Simulation summary

- 5-layer stack of WS2 in AbA BcB CbC AcA CaC stacking, sites lettered from the bottom, anions in capitals: r2SCAN+rVV10 (remark: not checked against measurements) V_5 − V_4 (mean electrostatic potential at each layer's atoms, layers numbered from the bottom) -7.2 mV, Δn_e transferred upwards from layer 4 to layer 5 0.11 ×10¹² cm⁻²
- 5L-WSe2 in the AbA/BcB/AbA/BaB/AbA stacking configuration, sites lettered from the bottom, anions in capitals: r2SCAN+rVV10 (remark: not checked against measurements) V_5 − V_4 (mean electrostatic potential at each layer's atoms, layers numbered from the bottom) -7.2 mV, Δn_e transferred upwards from layer 4 to layer 5 0.10 ×10¹² cm⁻²
- 5-layer stack of BN in Ab Ca Ac Ba Ab stacking, sites lettered from the bottom, anions in capitals: r2SCAN+rVV10 (remark: not checked against measurements) V_5 − V_4 (mean electrostatic potential at each layer's atoms, layers numbered from the bottom) -27.0 mV, Δn_e transferred upwards from layer 4 to layer 5 0.14 ×10¹² cm⁻²
- a 5-layer stack of MoS2 in AbA BcB CbC BcB AbA stacking, sites lettered from the bottom, anions in capitals: r2SCAN+rVV10 (remark: not checked against measurements) V_5 − V_4 (mean electrostatic potential at each layer's atoms, layers numbered from the bottom) 47.4 mV, Δn_e transferred upwards from layer 4 to layer 5 -1.70 ×10¹² cm⁻²
- 5-layer stack of H-MoTe2 in AbA BcB CaC AbA BcB stacking, sites lettered from the bottom, anions in capitals: r2SCAN+rVV10 (remark: not checked against measurements) V_5 − V_4 (mean electrostatic potential at each layer's atoms, layers numbered from the bottom) -57.8 mV, Δn_e transferred upwards from layer 4 to layer 5 1.65 ×10¹² cm⁻²